[HSE06//r²SCAN+rVV10] initially clean amorphous HfO₂ after adsorption of 15.1 HF/nm², reaction HF(g) → HF(surface, split or whole), cell area 1.20 nm² (remark: not checked against measurements; a rebuilt layer, which a real surface needn't reach; one patch of a glass that a learned potential made): ΔEr averaged over coverage from 0 to this value = -1.16 eV, mean reaction energy between 10.0 nm⁻² and this coverage = -0.83 eV
[r²SCAN+rVV10] initially bare Al(110), after adsorbing 1.1 H per nm², reaction 1/2 H2(g) → H(surface), 0.90 nm² cell (remark: this method missed its lab check): ΔEr averaged over coverage from 0 to this value = 0.02 eV
[r²SCAN+rVV10] clean amorphous InGaZnO₄ surface after O-to-S exchange at 0.9 sites per nm², reaction O(surface) + 1/2 S2(g) → S(surface) + 1/2 O2(g), cell area 1.16 nm² (remark: not checked against measurements; one patch of a glass that a learned potential made): ΔEr averaged over coverage from 0 to this value = 0.22 eV
[RPBE//r²SCAN+rVV10] 1L MoS₂, chlorine-for-sulfur substitution, 8.6 atoms/nm², reaction S(surface) + 1/2 Cl2(g) → Cl(surface) + 1/2 S2(g), cell area 1.40 nm² (remark: not checked against measurements; a rebuilt layer, which a real surface needn't reach): ΔEr averaged over coverage from 0 to this value = 1.21 eV
[r²SCAN+rVV10] bare Pd(111) following hydrogen adsorption, 3.8 × 10¹⁴ cm⁻² H added, reaction H(g) → H(surface), cell area 0.79 nm² (remark: this method missed its lab check; its electronic state is in doubt; r2SCAN+rVV10's magnetism here may be an artefact): ΔEr averaged over coverage from 0 to this value = -2.97 eV
[RPBE//r²SCAN+rVV10] H-terminated Si(100)-(2×1), one H per dimer atom, after substituting I for 5.1 H per nm², reaction H(surface) + HI(g) → I(surface) + H2(g), cell area 1.18 nm² (remark: r2SCAN+rVV10 missed its lab check on metals): ΔEr averaged over coverage from 0 to this value = -0.54 eV, mean reaction energy between 3.4 nm⁻² and this coverage = -0.29 eV
[RPBE//r²SCAN+rVV10] bare Pt(111) following bromine adsorption, 7.5 × 10¹⁴ cm⁻² Br added, reaction 1/2 Br2(g) → Br(surface), cell area 0.80 nm² (remark: r2SCAN+rVV10 missed its lab check; a rebuilt layer, which a real surface needn't reach; r2SCAN+rVV10's magnetism here may be an artefact): ΔEr averaged over coverage from 0 to this value = -0.74 eV, mean reaction energy between 5.0 nm⁻² and this coverage = -0.56 eV
[RPBE//r²SCAN+rVV10] initially adsorbate-free (10-10) face of β-Si₃N₄ following replacement of nitrogen by oxygen (2 N out and 3 O in per event, 4.5 events/nm²), reaction 2 N(surface) + 3 H2O(g) → 3 O(surface) + 2 NH3(g), cell area 1.32 nm² (remark: not checked against measurements; a rebuilt layer, which a real surface needn't reach; the slab may be too thin): ΔEr averaged over coverage from 0 to this value = -5.89 eV, mean reaction energy between 3.0 nm⁻² and this coverage = -6.18 eV
[r²SCAN+rVV10] hydroxylated α-Al₂O₃(0001) with 15.3 bridging OH/nm², after substitution of 5.1 OH/nm² by Cl, reaction OH(surface) + HCl(g) → Cl(surface) + H2O(g), cell area 1.37 nm² (remark: not checked against measurements; a rebuilt layer, which a real surface needn't reach): ΔEr averaged over coverage from 0 to this value = 0.37 eV, mean reaction energy between 0.7 nm⁻² and this coverage = 0.37 eV
[rev-vdW-DF2//r²SCAN+rVV10] O/Ge(100), coverage 1.6 O nm⁻², adsorbed on the clean p(2×2) buckled-dimer reconstruction, reaction H2O(g) → O(surface) + H2(g), cell area 1.28 nm² (remark: r2SCAN+rVV10 missed its lab check on metals; a rebuilt layer, which a real surface needn't reach): ΔEr averaged over coverage from 0 to this value = -0.02 eV
[rev-vdW-DF2//r²SCAN+rVV10] originally bare MgO(100) in which 2.8 O per nm² were replaced by 2 Br apiece, reaction O(surface) + Br2(g) → 2 Br(surface) + 1/2 O2(g), cell area 1.41 nm² (remark: not checked against measurements; a rebuilt layer, which a real surface needn't reach): ΔEr averaged over coverage from 0 to this value = 0.70 eV
[RPBE//r²SCAN+rVV10] rearranged surface-fluorinated m-ZrO₂(-111) slab bearing F, with a further 2 F substituted for each of 3.0 O atoms per nm², reaction O(surface) + 2 HF(g) → 2 F(surface) + H2O(g), cell area 1.33 nm² (remark: not checked against measurements; a rebuilt layer, which a real surface needn't reach): ΔEr averaged over coverage from 0 to this value = -0.95 eV, mean reaction energy between 2.3 nm⁻² and this coverage = -0.49 eV
[r²SCAN+rVV10] initially clean NiAl(110) after adsorption of 4.3 F atoms per nm², reaction HF(g) → F(surface) + 1/2 H2(g), cell area 0.92 nm² (remark: this method missed its lab check; a rebuilt layer, which a real surface needn't reach): ΔEr averaged over coverage from 0 to this value = -1.32 eV
[rev-vdW-DF2//r²SCAN+rVV10] initially bare bixbyite In2O3(111), after replacing 0.6 O per nm² by 2 Br each, reaction O(surface) + 2 HBr(g) → 2 Br(surface) + H2O(g), 1.78 nm² cell (remark: not checked against measurements): ΔEr averaged over coverage from 0 to this value = -3.20 eV
[rev-vdW-DF2//r²SCAN+rVV10] rearranged model of free-OH-bearing amorphous SiO₂ with HF adsorbed at an areal density of 4.1 nm⁻², reaction HF(g) → HF(surface, split or whole), cell area 1.45 nm² (remark: not checked against measurements; a rebuilt layer, which a real surface needn't reach; its edge-sharing tetrahedra may be unusually reactive; one patch of a glass that a learned potential made): ΔEr averaged over coverage from 0 to this value = -1.31 eV, mean reaction energy between 2.8 nm⁻² and this coverage = -0.77 eV
[RPBE//r²SCAN+rVV10] bare Au(100) following bromine adsorption, 8.9 × 10¹⁴ cm⁻² Br added, reaction HBr(g) → Br(surface) + 1/2 H2(g), cell area 1.34 nm² (remark: r2SCAN+rVV10 missed its lab check; a rebuilt layer, which a real surface needn't reach): ΔEr averaged over coverage from 0 to this value = 0.01 eV